| Crystal | System | Method | Shortest O–Ir bond length between adsorbate and surface [Å] | Maximum C-H bond length within the adsorbate [Å] | d_C–O of the adsorbed species [Å] |
|---|---|---|---|---|---|
| adsorbed CH₃O on Ir(111) with preadsorbed CO at 3.9 per nm² | A = 1.03 nm² | rev-vdW-DF2 | 2.15 | 1.11 | 1.44 |